DFT results

Compound & Case & Theory & Remark & Layer-averaged reaction energy per molecule [eV] & ΔE_r of re-attaching the weakest-held molecule [eV] \\
\hline
clean Mo(110) surface & full inhibitor layer of pinacolborane (bound by HBpin → BC6H12O2* + ½ H2), 1.54 nm² cell, 2.6 molecules per nm² & optB88-vdW//r²SCAN+rVV10 & r2SCAN+rVV10 missed its lab check on layers' densities and losses; this form may be reached only by further steps & -1.83 & -1.91 \\